Calculated properties

1. Cs4Pb5 [No. 79]: r2SCAN with spin-orbit coupling band gap with spin-orbit coupling in r2SCAN 0.64 eV
2. MgBeI4 [No. 88]: r2SCAN with spin-orbit coupling band gap with spin-orbit coupling in r2SCAN 3.84 eV
3. PbThF6 [No. 174]: r2SCAN with spin-orbit coupling band gap with spin-orbit coupling in r2SCAN 5.28 eV
4. LiAg2IrF6 [No. 148]: r2SCAN with spin-orbit coupling band gap with spin-orbit coupling in r2SCAN 1.29 eV
5. Fr2AgAsBr6 [P4mm]: r2SCAN with spin-orbit coupling band gap with spin-orbit coupling in r2SCAN 0.20 eV
6. LiCu3I4 [No. 215]: r2SCAN with spin-orbit coupling band gap with spin-orbit coupling in r2SCAN 2.13 eV
7. Y2CuTe3Cl [No. 156]: r2SCAN with spin-orbit coupling band gap with spin-orbit coupling in r2SCAN 0.41 eV
8. caesium lead bromide [No. 59]: r2SCAN with spin-orbit coupling band gap with spin-orbit coupling in r2SCAN 3.05 eV
9. ordered MgTe0.25Se0.75 [No. 187]: r2SCAN with spin-orbit coupling band gap with spin-orbit coupling in r2SCAN 1.13 eV
10. Rb2AuSn [P-4m2]: r2SCAN with spin-orbit coupling band gap with spin-orbit coupling in r2SCAN 0.99 eV
11. Zr3Pt4Sb4 [No. 215]: r2SCAN with spin-orbit coupling band gap with spin-orbit coupling in r2SCAN 1.14 eV
12. BaBiO2I [No. 63]: r2SCAN with spin-orbit coupling band gap with spin-orbit coupling in r2SCAN 3.15 eV